DFT results

We ran HSE on trirutile Al2TeO6 and found that its E (HSE06) is 366 GPa, its shear modulus calculated with the HSE06 hybrid functional is 148 GPa, its B (HSE06) is 229 GPa and its specific modulus is 68.4 GPa cm³/g.
When the thallium bismuth mercury sulfide TlBiHg4S4 (F-43m) is calculated with r2SCAN+rVV10, the shear modulus G is 6 GPa and the Young's modulus E is 16 GPa.